First-principles data

Calculations on O at a Σ = 13 (431)[1̄11] symmetric tilt GB in face-centred cubic Cu (one segregated atom for every 0.98 nm² of boundary) with r²SCAN (remark: not checked against measurements) yield a free-surface segregation energy from an interstitial site in bulk Cu (negative if bound) (solute at its most stable site on either fracture surface) of -2.08 eV.